DFT results

crystal  theory  remark  result
self-diffusion along a grain boundary in fcc Cu (Σ9 symmetric tilt, plane (114), axis [1-10])  RPBE  the same calculation in r2SCAN missed its lab check  [1-10] diffusion activation energy, migration plus any defect formation 0.99 eV; [22-1] diffusion activation energy, migration plus any defect formation 1.27 eV; change in diffusion activation energy from bulk to boundary (direction of lowest activation energy) -0.70 eV
grain boundary diffusion of Pd along the Σ5 (310)[001] symmetric tilt grain boundary in fcc Au  DFT (PBEsol)  the same calculation in r2SCAN missed its lab check  [001] diffusion activation energy, migration plus any defect formation 1.16 eV; [1-30] diffusion activation energy, migration plus any defect formation 1.27 eV
H diffusion along the (11-22)[1-100] symmetric tilt grain boundary in hcp Ru  DFT (PBEsol)  the same calculation in r2SCAN missed its lab check  [1-100] diffusion activation energy, migration plus any defect formation 0.71 eV; [11-2-3] diffusion activation energy, migration plus any defect formation 0.56 eV; change in diffusion activation energy from bulk to boundary (direction of lowest activation energy) -0.02 eV; Qgb − Qv + E_seg (minimum over directions, E_seg < 0 for segregation) -0.15 eV
oxygen diffusion in the Mo lattice  RPBE  the same calculation in r2SCAN missed its lab check; the saddle lies below the minimum in this method, so it's no true barrier  total activation energy for diffusion -0.10 eV